DFT results

rhombohedral Mg<sub>4</sub>Rh<sub>3</sub>Ni [R-3m, no. 166]
functional: r2SCAN
E<sub>f</sub>: -0.40 eV atom⁻¹

cubic Sr<sub>2</sub>Cu [Fm-3m, no. 225]
functional: HSE06
remark: doubtful: it includes the strain energy of another functional's geometry
E<sub>f</sub>: 0.12 eV atom⁻¹